Computed values

[transition-state theory on HSE06-D3(BJ)//r2SCAN+rVV10 with a CCSD(T) cluster correction] SiO₂(101) (α-cristobalite, 4.9 F/nm²), etch step (*O)2SiF2 + Cl2(g) → (*O)SiClF2 + *OCl (Cl2 breaking the Si-O back bond; once the site has reacted with 1 HF), supercell cross-section 1.63 nm² (remark: r2SCAN+rVV10 missed its lab check on barriers; a higher saddle may lie on the way; a lower path may exist): base-10 logarithm of the reaction rate in s⁻¹ per unoccupied site, starting from the gaseous reactant at 1 Torr and 25 °C = -50.6, base-10 logarithm of the reaction rate in s⁻¹ per unoccupied site, starting from the gaseous reactant at 1 Torr and 250 °C = -28.0, base-10 logarithm of the reaction rate in s⁻¹ per unoccupied site, starting from the gaseous reactant at 1 Torr and 600 °C = -15.9, log₁₀[k(25 °C)/s⁻¹] for reaction from the adsorbed complex = -45.1, log₁₀[k(250 °C)/s⁻¹] for reaction from the adsorbed complex = -21.0, log₁₀[k(600 °C)/s⁻¹] for reaction from the adsorbed complex = -8.1